First-principles data

In-Ga-Zn oxide (amorphous, 3:1:1 metal atomic ratio), O atom (bonded to 1 In, 1 Ga and 1 Zn; to 2 In and 1 Zn without the defect; 3.74 Å from the defect) at an O vacancy holding two H (charge +2; as one H on metal and a hydroxyl; the missing O was bonded to 1 In and 3 Zn; nearest metals In at 2.0 Å, Zn at 2.1 Å, Zn at 2.3 Å, Zn at 2.8 Å and Zn at 3.1 Å) by DFT-r2SCAN (remark: such values missed their lab check; a learned potential made the glass) => ¹⁷O NMR quadrupolar coupling parameter C_Q -4.25 MHz, η (EFG) 0.61
wurtzite Al0.83Sc0.17N with Lu on 4.17% of the cation sites, stress-free, one quasi-random Al38Sc8Lu2N48 cell by r2SCAN+rVV10 => ρ 3.729 g/cm³, effective IR-active phonon frequency for E ⊥ c 631 cm^-1, effective frequency of polar phonons polarized along c 541 cm^-1
low-density a-InGaZnO4 model with ρ = 5.24 g·cm⁻³, O atom (neighbours Ga at 1.83 Å (which has 4 O), Ga at 1.89 Å (4 O), Zn at 1.94 Å (4 O)), defect-free, melt-quenched sample 4 by DFT-r2SCAN (remark: not checked against measurements; a learned potential made the glass) => initial-state O 1s core-level binding energy shift relative to the O average in the defect-free film -0.17 eV
gas-phase reaction of RhCl3 with H2 giving the oxidative-addition product RhH2Cl3 by ωB97X-D3(BJ) (remark: a ground state's spin is unsure) => ΔS_TS (298 K, 1 bar, singlet, step 2 of 2, vs. separated reactants) -116.5 J/(mol K), vibrational zero-point term in H(TS) − H(separated reactants) for elementary step 2 of 2 along the singlet route 15.4 kJ mol⁻¹